Calculated properties

We ran HSE06+D3(BJ) on interstitial H near the interface of amorphous HfO2 on monolayer MoS2 (0.3 Å into the monolayer MoS2 from interface 1, bonded to 1 O at charge +1, bonded to 1 Hf at charge -1) (remark: one site in one model; a metastable level; its depth differs with its charge; this method missed its lab check) and found that its thermodynamic charge transition level ε(0/-1) relative to the valence band maximum of monolayer MoS2 is 1.43 eV, its transition level below conduction band of monolayer MoS2 (0/-1) is 0.69 eV, its E(0/-1) − EV, with EV of amorphous HfO2 is 2.25 eV and its trap depth below the conduction band of amorphous HfO2, 0/-1 transition is 3.30 eV.
When the Pt(111)/wz-Al0.67Sc0.33N(0001)/Pt(111) heterostructure under short-circuit conditions (8 cation planes thick, ordered alloy with zigzag chains of the rarer cation, fcc Pt strained to fit the film, abrupt single-domain model, with Mg in place of all the outermost cations at its top interface, polarized away from the top interface) is calculated with RPBE on r²SCAN+rVV10 geometries (remark: not checked against measurements), the top-contact Schottky barrier for electrons minus that of the stoichiometric contact is 0.23 eV.
When an H atom (of a hydroxyl; nearest O at 0.981 and 1.94 Å; its O has Zn at 1.95 Å (which has 4 O), Ga at 2.04 Å (5 O), In at 2.62 Å (4 O)) at interstitial H (charge -1; as a hydroxyl; nearest metals Zn at 2.4 Å, Ga at 2.6 Å, Ga at 2.7 Å, Zn at 3.0 Å and Ga at 3.0 Å) in In-Ga-Zn oxide (amorphous, 1:1:2 metal atomic ratio) is calculated with r2SCAN (remark: such values missed their lab check, which had only other elements; a learned potential made the glass; metals trap two of the electrons, and in HSE06 such forms are almost never as stable as charge +1), the quadrupolar coupling C_Q(²H) is 0.246 MHz and the EFG asymmetry parameter η is 0.05.
When an O atom (bonded to 3 In and 1 Ga; to 4 In without the defect; 2.92 Å from the defect) at an O vacancy holding one H (charge +1; as H on metal; the missing O was bonded to 1 In, 1 Ga and 1 Zn; nearest metals Zn at 1.7 Å, In at 2.1 Å, Ga at 2.5 Å, Ga at 3.0 Å and Zn at 3.6 Å) in amorphous In-Ga-Zn oxide (In:Ga:Zn = 2:1:1) is calculated with LAK on r²SCAN geometries (remark: such values missed their lab check; a learned potential made the glass; includes a lasting rearrangement of the glass), the ¹⁷O quadrupolar coupling constant C_Q is 3.43 MHz.